{"formula": "fourfold vacancy beside Sc in HfO2 at Δμ(O) = −1 eV", "xc": "r2SCAN (Freysoldt)", "trap depth Et for the first electron [eV]": 1.84, "E_relax for the first trapped electron [eV]": 1.09, "U_eff [eV]": 0.494}